Simulation summary

| Formula | System | Functional | Remark | Result |
|---|---|---|---|---|
| a free-standing (010) film of 7 cation layers cut from β (C2/m) Ga2O3 | indexed on a 12.2 × 3.0 × 5.8 Å cell, bare | r2SCAN+rVV10 | not checked against measurements | average surface M–O_2c bond length 1.83 angstrom; average Bader charge of 2-fold coordinated surface O -1.19 e; average surface M–O_3c bond length 1.94 angstrom; average Bader charge of 3-fold coordinated surface O -1.27 e |
| freestanding (001)-oriented tetragonal HfO2 (P42/nmc) thin film with a thickness of 6 cation layers | +3% biaxially strained bare slab, indexed to a 3.6 × 3.6 × 5.2 Å cell | r2SCAN+rVV10 | not checked against measurements; it may have no barrier to the lower form; only metastable | average surface M–O_2c bond length 2.02 angstrom; average Bader charge of 2-fold coordinated surface O -1.28 e; average surface M–O_3c bond length 2.07 angstrom; average Bader charge of 3-fold coordinated surface O -1.31 e |
| free-standing (010) slab of nonpolar orthorhombic (Pbcn) ZrO2 with 6 cation layers | indexed in a 5.0 × 5.6 × 5.2 Å basis, double-sided H2O adsorption, 2 per side per 26 Å² cell | r2SCAN+rVV10 | not checked against measurements; the Pbcn crystal isn't quite a minimum; it may have no barrier to the lower form; only metastable | average surface M–O_2c bond length 2.00 angstrom; average Bader charge of 2-fold coordinated surface O -1.28 e; average surface M–O_3c bond length 2.13 angstrom; average Bader charge of 3-fold coordinated surface O -1.35 e; average bond length of surface OH bonded to 1 metal atom 2.12 angstrom; mean Bader charge of surface μ_1-OH -0.71 e |